Computed values

crystal & space group & theory & remark & formation energy [eV/atom] & expt. \\
\hline
hexagonal antiperovskite Ba$_3$NSb & - & PET-OMAD-S+D3(BJ) (machine-learned potential) & - & -0.96 & - \\
CaMoO4 & Cmcm & BEEF-vdW & doubtful: it includes the strain energy of another functional's geometry & -2.58 & CaMoO4 (I41/a): formation enthalpy -2.691 eV/atom (298 K) \\
monoclinic AgScSO$_5$ & No. 15 & PBEsol & - & -1.84 & - \\
cubic MgScPtAu & No. 216 & LDA & - & -0.92 & - \\
InGeSb & R-3m & PBEsol & - & 0.09 & - \\
tetragonal La$_2$Cr$_2$O$_3$S$_2$ & No. 139 & r²SCAN & not the ground state & -2.48 & - \\
tetragonal HfZrLiZn & No. 99 & HSE06 & doubtful: it includes the strain energy of another functional's geometry & 0.10 & - \\
SrMgAg2In2 & P-3m1 & r2SCAN+SOC & - & -0.32 & - \\
tetragonal MoPdZn$_2$ & No. 123 & PBEsol & - & -0.16 & - \\
orthorhombic ordered Cs$_{0.75}$Rb$_{0.25}$I & No. 65 & PET-OMat-S (machine-learned potential) & - & -1.66 & - \\
IrPdNi2Ge2 & P4mm & MACE-MPA-0 (machine-learned potential) & - & -0.31 & - \\
tetragonal Sc$_2$InYN$_4$ & No. 99 & BEEF-vdW & - & -1.24 & - \\
orthorhombic V$_5$Pb & No. 65 & r2SCAN+rVV10 & - & 0.11 & - \\
tetragonal VNiPt$_2$ & No. 123 & WC & doubtful: it includes the strain energy of another functional's geometry & -0.39 & - \\
tetragonal HfZr$_3$Ta$_4$N$_4$ & No. 107 & r2SCAN+SOC & - & -1.26 & - \\
rhombohedral LiBeP & No. 166 & PBEsol & - & -0.54 & - \\